First-principles data

r2SCAN+rVV10 gives NaBaLaCl6 (P3) a volume of 25.6 Å^3/atom.

r²SCAN predicts that InPb2Sn (P4/mmm) has a volume of 29.2 Å^3/atom.